First-principles data

crystal & space group & theory & mass density [g/cm^3] & energy relative to competing phases [meV per atom] & cohesive energy per atom [eV/atom] & DOS(E$_F$) [per eV per atom] \\
\hline
Y$_2$Ge & No. 62 & DFT (r2SCAN) & 5.34 & 60 & 4.80 & 0.36 \\